Simulation summary

SnLa$_{3}$N$_{2}$ (P6$_{3}$/mmc, #194) by DFT-r2SCAN => formation energy -1.26 eV atom⁻¹
ZnY$_{2}$Si$_{3}$ (Imm2, #44) by DFT-r2SCAN => formation energy -0.72 eV atom⁻¹
Rb2S5 (P212121) by r²SCAN+rVV10 => formation energy -0.74 eV atom⁻¹
InGeTe (R-3m) by r²SCAN+rVV10 => formation energy -0.25 eV atom⁻¹
ordered Ba$_{0.25}$Sr$_{0.75}$TiO$_{3}$ (Pmm2, #25) by DFT-HSE06 => formation energy -3.26 eV atom⁻¹
BaGaBO$_{3}$F$_{2}$ (P6$_{3}$/m, #176) by r²SCAN+rVV10 => formation energy -3.11 eV atom⁻¹
Cu$_{2}$Se$_{3}$ (Fdd2, #43) by DFT-HSE06 => formation energy -0.04 eV atom⁻¹
CuLi$_{2}$P (P6$_{3}$/mmc, #194) by r²SCAN+rVV10 => formation energy -0.62 eV atom⁻¹